| Formula | Symmetry | System | Theory | Result | experiment |
|---|---|---|---|---|---|
| RuSi2 | Fm-3m | - | r2SCAN meta-GGA | density of states within about 0.4 eV of the Fermi level 0.592 states/eV per atom; highest zone-centre vibration of the computed cell 295.1 cm⁻¹ | - |
| B2 CuZn | - | - | DFT (PBE) | density of states within about 0.2 eV of the Fermi level 0.252 states/eV per atom; mean Fermi velocity 12.85 10⁵ m/s | - |
| Hf$_3$CN$_2$(001) slab | Immm | film thickness 14.5 Å | DFT-LDA | density of states within about 0.2 eV of the Fermi level 0.324 states/eV per atom | - |
| cubic magnesium germanide | - | - | HSE06@PBE | calculated smallest direct gap 1.524 eV | smallest direct gap = 1.64 eV (antifluorite, E0 transition at k = 0, tentative assignment, electroreflectance) |